Calculated properties

With r²SCAN+SOC, we obtain for the (100) surface of YZrBi in I4/mmm (8.5 Å film) a calculated bandgap energy of 0.00 eV. With PBEsol, we obtain for the (100) surface plane of ordered Cd0.5Hg0.5S in P-4m2, no. 115 (film thickness 6.2 Å) an EA of 4.45 eV. Calculations on the (11-20) surface plane of CNbRuZr in P-6m2, no. 187 (film thickness 4.7 Å) with HSE12s yield a density of states within about 0.2 eV of the Fermi energy of 0.560 states/eV per atom. With r2SCAN, we obtain for C3Cr2NTi2 in R-3m, no. 166 an average volume per atom of 9.0 Å3/atom. Calculations on the (101) surface plane of Mg5Pt3 in I4/mcm, no. 140 (film thickness 4.7 Å) with r2SCAN (remark: doubtful) yield a density of states within about 0.2 eV of the Fermi energy of 0.370 states/eV per atom. With MS-B86bl, we obtain for a neutral vacancy on the Pd sublattice (V_Pd) (4-fold site) in AuCa2Ga4Pd3 in P-4m2, no. 115 (30-atom simulation cell) a density of states within about 0.4 eV of the Fermi energy of 0.473 states/eV per atom. With r2SCAN, we obtain for V substituting for Ti in Ti2NbMn3 in P4/mmm (1 in 8) (remark: doubtful) a density of states within about 0.4 eV of the Fermi energy of 0.661 states/eV per atom, a spin polarization near the Fermi level of -48.77 %, a total spin magnetic moment of the cell of 7.028 μB and a maximum spin magnetic moment on a single atom of 2.796 μB. Calculations on AlPt6Zn8 in R-3, no. 148 with PBEsol yield an average volume per atom of 15.8 Å3/atom.